Computed values

α-cristobalite SiO₂(101) surface with 4.9 single silanol groups per nm², band of the O-H stretch of hydrogen-bonded OH bonded to Hf and Si (one mode per cell) at the reacting site before the step O-HfBr3* + H2O → O-HfBr2(OH)* + HBr (earlier: HfBr4 binds at O-H and loses Br as HBr), computational cell 1.6 nm² in area by DFT (PBEsol) (remark: such values missed their lab check in r2SCAN+rVV10) => vibrational frequency in the harmonic approximation 3237 cm^-1